Calculated properties

When gaseous ScF (name: scandium monofluoride) is calculated with PBE0-D3(BJ)//ωB97X-D3(BJ), the adiabatic ionization energy is 6.42 eV.
When gaseous CF2ClCF2Cl (name: 1,2-dichlorotetrafluoroethane) is calculated with PBE0-D3(BJ)//ωB97X-D3(BJ) (remark: not checked against measurements; DFT may falsely share the charge between the ion's pieces), the adiabatic ionization energy (the cation is much stretched) is 11.22 eV.
When gaseous CoF2(OH) (name: difluoro(hydroxo)cobalt) is calculated with B2GP-PLYP-D3(BJ)//ωB97X-D3(BJ) (remark: not checked against measurements; a ground state's spin is unsure), the adiabatic ionization energy is 11.61 eV.
We ran CCSD(T)//ωB97X-D3(BJ) on gaseous LaH (name: lanthanum monohydride) (remark: not checked against measurements) and found that its adiabatic ionization energy is 5.60 eV, its vertical electron affinity is 0.75 eV, its adiabatic electron affinity is 0.78 eV and its anion vertical detachment energy is 0.85 eV.
When gaseous Mo(CO)3(CNMe) (name: tricarbonyl(methyl isocyanide)molybdenum) is calculated with r2SCAN-D4//ωB97X-D3(BJ) (remark: not checked against measurements), the adiabatic ionization energy is 7.42 eV, the vertical electron affinity is 1.00 eV, the adiabatic electron affinity is 1.44 eV and the anion vertical detachment energy is 1.92 eV.
We ran r2SCAN-D4//ωB97X-D3(BJ) on gaseous BiH (name: bismuth monohydride) and found that its adiabatic ionization energy is 8.25 eV.
When gaseous Co(CO)2(NO)(CNMe) (name: dicarbonyl(methyl isocyanide)(nitrosyl)cobalt) is calculated with B2GP-PLYP-D3(BJ)//ωB97X-D3(BJ) (remark: not checked against measurements), the adiabatic ionization energy is 6.87 eV, the adiabatic electron affinity is 0.13 eV and the anion vertical detachment energy is 0.87 eV.
We ran ωB97M-V//ωB97X-D3(BJ) on gaseous GeCl2(NHtBu) (name: (tert-butylamido)dichlorogermanium) (remark: not checked against measurements) and found that its adiabatic ionization energy is 7.29 eV.